Simulation summary

[DFT (r2SCAN)] Zn3AuSc2 (space group Pmm2) (remark: metallic, and in good metals electrons carry most of the heat): B/G ratio = 1.83, speed of sound (longitudinal) = 4.64 km s⁻¹, speed of sound (transverse waves) = 2.61 km s⁻¹, average elastic wave velocity v_m = 2.91 km s⁻¹, Debye temp. = 333 K, κ_L,min = 0.81 W/(m·K)